Task: estimate the r²SCAN+rVV10 result for the band of the Si-O stretch of OH bonded to Mo and Si (one mode per cell) at the reacting site before the step O-H* + O-MoCl4* → (O)2MoCl3* + HCl (earlier: MoCl5 binds at O-H and loses Cl as HCl) on amorphous SiO2 surface model (OH coverage = 4.1 nm⁻²) (cell area 1.5 nm²) (remark: not checked against measurements; one small patch, and a learned potential made the glass; less sure, as it couples to atoms that were held).
Answer: infrared intensity (per cell, field normal to the surface) 74 km/mol

Q: What does r²SCAN ΔSCF on r²SCAN+rVV10 geometries give for a surface F atom (bonded to 2 Hf; 1.4 Å below the adsorbate-free surface's top heavy atom) beside intact adsorbed Sn(NMe2)4 on fluorinated (-111) face of monoclinic-phase HfO2 carrying 18.3 fluorine atoms per square nanometer (at a coverage of 0.76/nm²) (remark: its lab check passed, but had no case like this; the surface is metastable, as it has a lower form; a bond of the surface opens)?
A: The core-level F 1s binding energy (from the vacuum level of the adsorbate-free surface, calibrated to one measured line) is 693.11 eV.